First-principles data

compound & space group & system & functional & remark & result & measured \\
\hline
MoSi2C3 & Imm2 & (010) surface, 14.4 Å film & PBE & doubtful: it includes the strain energy of another functional's geometry & surface energy 1.6 J/m² & - \\
In2GaN3 & P3m1 & neutral H interstitial, 36-atom cell, from the pure elements & AM05 & doubtful: it includes the strain energy of another functional's geometry & defect formation energy 1.2 eV & - \\
Ga4AlP5 (gallium aluminum phosphide) & Imm2, #44 & (100) surface, 3.9 Å thick film & PBE & - & surface energy 0.6 J/m² & - \\
HfS4Se2SnZr & - & 2D slab & PBEsol & doubtful & ionization potential 6.1 eV & - \\
hcp yttrium(11-20) surface & - & 7.2 Å thick film & rev-vdW-DF2 & - & calculated band gap 0.0 eV & bulk Y (α, P63/mmc): band gap 0 eV (a metal, no gap) \\
GeSiTi2(010) surface & P21/m, #11 & 9.1 Å thick film & PBEsol & - & surface energy 1.9 J/m² & - \\
InAlPSb & P-4m2 & neutral P vacancy (next to 4 Al), 32-atom cell, from the pure elements & MACE-MPA-0 (machine-learned potential) & - & defect formation energy 3.1 eV & - \\
GaSb (gallium(III) antimonide) & - & - & PET-OMat-S+D3(BJ) (machine-learned potential) & - & volume 29 Å³ per atom & - \\